| Compound | Space group | Theory | Electron effective mass [mₑ] |
|---|---|---|---|
| Se | C2221 | HSE12 | 0.68 |